Calculated properties

1. ScSbSe2Te, neutral point defect Te_Sb (site 3 of 3) in a sheet, 30-atom cell: r²SCAN height between the outermost atoms 7.095 Å, mean outward shift of the defect site's first shell of neighbours 0.157 Å, largest shift of a host atom 0.425 Å
2. SnTiNb2S8, neutral point defect V_Nb (site 1 of 2) in a sheet, 36-atom cell: r²SCAN height between the outermost atoms 3.104 Å, mean outward shift of the defect site's first shell of neighbours 0.031 Å, largest shift of a host atom 0.437 Å
3. ReOF2, neutral point defect V_O in a sheet, 32-atom cell: r²SCAN height between the outermost atoms 4.613 Å, mean outward shift of the defect site's first shell of neighbours 0.132 Å, largest shift of a host atom 0.671 Å
4. InGa5Te3Se3, neutral point defect V_Se (site 1 of 3) in a sheet, 36-atom cell: r²SCAN height between the outermost atoms 5.673 Å, mean outward shift of the defect site's first shell of neighbours -0.094 Å, largest shift of a host atom 0.657 Å
5. CaPb2Br6, neutral Pb-on-Br antisite (next to 3 Pb) in a sheet, 27-atom cell: HSE06 height between the outermost atoms 4.342 Å, mean outward shift of the defect site's first shell of neighbours -0.093 Å, largest shift of a host atom 1.326 Å
6. Hf2SSe3, neutral point defect V_Hf (site 3 of 3) in a sheet, 36-atom cell: r²SCAN height between the outermost atoms 3.192 Å, mean outward shift of the defect site's first shell of neighbours -0.077 Å, largest shift of a host atom 0.208 Å
7. Mn2Ga2Se5, point defect Si_Ga in a sheet, 12.5% Si: r²SCAN (remark: not the ground state) height between the outermost atoms 12.72 Å, mean distance from the doped site to its 4 nearest neighbours 2.356 Å, change in area per atom 0.979 %
8. germanium monotelluride (GeTe), point defect Se_Te in a sheet, 6.25% Se: HSE06 height between the outermost atoms 1.578 Å, mean distance from the doped site to its 3 nearest neighbours 2.556 Å, change in area per atom -0.802 %
9. InGaTe2, neutral In-on-Ga antisite in a sheet, 36-atom cell: r²SCAN height between the outermost atoms 5.432 Å, mean outward shift of the defect site's first shell of neighbours 0.150 Å, largest shift of a host atom 0.164 Å
10. CaPtH4, (001) film, about 10 Å thick (on the ordered crystal's own axes), with F for the outermost H: PBEsol height between the outermost atoms 10.26 Å, distance from a replaced site to the nearest atom of the rest of the film 2.097 Å
11. TiSnSSe3, neutral Se vacancy (site 5 of 6) in a sheet, 36-atom cell: r²SCAN height between the outermost atoms 3.305 Å, mean outward shift of the defect site's first shell of neighbours 0.315 Å, largest shift of a host atom 0.431 Å
12. CdAt2, neutral point defect V_At in a sheet, 36-atom cell: r²SCAN height between the outermost atoms 3.770 Å, mean outward shift of the defect site's first shell of neighbours 0.372 Å, largest shift of a host atom 0.373 Å
13. Ga6Se5S, neutral point defect V_Ga (site 1 of 6) in a sheet, 36-atom cell: r²SCAN height between the outermost atoms 4.947 Å, mean outward shift of the defect site's first shell of neighbours -0.465 Å, largest shift of a host atom 0.818 Å
14. monoclinic HPbOI (space group C2/m), isolated sheet, 2 layers: r2SCAN+rVV10 height between the outermost atoms 11.02 Å, mean spacing of the layers 6.824 Å
15. WSeTe, point defect Ga_W in a sheet, 25% Ga: r²SCAN height between the outermost atoms 3.570 Å, mean distance from the doped site to its 8 nearest neighbours 2.911 Å, change in area per atom 8.351 %
16. Ti2ZrMoSe8, neutral point defect V_Ti in a sheet, 24-atom cell: r²SCAN height between the outermost atoms 3.225 Å, mean outward shift of the defect site's first shell of neighbours 0.108 Å, largest shift of a host atom 0.308 Å
17. AgBrCl, neutral point defect V_Cl in a sheet, 36-atom cell: r²SCAN height between the outermost atoms 3.370 Å, mean outward shift of the defect site's first shell of neighbours 0.294 Å, largest shift of a host atom 0.415 Å
18. WMoS2Te2, neutral point defect S_Te (next to 2 Mo and 1 W) in a sheet, 36-atom cell: HSE06 height between the outermost atoms 3.478 Å, mean outward shift of the defect site's first shell of neighbours -0.020 Å, largest shift of a host atom 0.113 Å
19. TaSnSSe3, point defect Bi_Se (next to 1 Sn and 2 Ta) in a sheet, 16.7% Bi: r²SCAN height between the outermost atoms 3.844 Å, mean distance from the doped site to its 3 nearest neighbours 2.896 Å, change in area per atom 2.909 %
20. Sn2S3Te, neutral point defect V_Te in a sheet, 36-atom cell: r²SCAN height between the outermost atoms 3.876 Å, mean outward shift of the defect site's first shell of neighbours 0.288 Å, largest shift of a host atom 0.349 Å
21. GaAlSe3, neutral point defect V_Al in a sheet, 60-atom cell: r²SCAN height between the outermost atoms 7.482 Å, mean outward shift of the defect site's first shell of neighbours 0.016 Å, largest shift of a host atom 0.415 Å
22. SbS2, Bi substituting for S (next to 1 Sb) in a sheet, 1 in 20: HSE06 height between the outermost atoms 2.915 Å, mean distance from the doped site to its nearest neighbour 2.926 Å
23. Sn3Se3S, neutral point defect Se_Sn (next to 2 S and 2 Se) in a sheet, 28-atom cell: PBEsol height between the outermost atoms 7.193 Å, mean outward shift of the defect site's first shell of neighbours 0.015 Å, largest shift of a host atom 0.627 Å
24. NbAu4, slab cut parallel to the (0001) plane, about 12 Å thick ({111} on the underlying cubic axes): PBEsol (remark: doubtful) height between the outermost atoms 9.442 Å
25. InAsS3, neutral point defect As_S (next to 2 As and 1 In) in a sheet, 20-atom cell: r²SCAN height between the outermost atoms 6.556 Å, mean outward shift of the defect site's first shell of neighbours -0.065 Å, largest shift of a host atom 0.102 Å
26. Pt3NiO8, neutral point defect Ni_Pt in a sheet, 36-atom cell: PBEsol height between the outermost atoms 1.927 Å, mean outward shift of the defect site's first shell of neighbours -0.102 Å, largest shift of a host atom 0.117 Å
27. stannous oxide (SnO), point defect N_O in a sheet, 25% N: r²SCAN height between the outermost atoms 2.201 Å, mean distance from the doped site to its 4 nearest neighbours 2.187 Å, change in area per atom 4.010 %
28. zinc dibromide (ZnBr2), neutral point defect V_Zn in a sheet, 36-atom cell: r²SCAN height between the outermost atoms 4.623 Å, mean outward shift of the defect site's first shell of neighbours -0.044 Å, largest shift of a host atom 1.360 Å
29. InNbO3, neutral point defect V_In in a sheet, 30-atom cell: r²SCAN height between the outermost atoms 5.113 Å, mean outward shift of the defect site's first shell of neighbours 0.103 Å, largest shift of a host atom 0.430 Å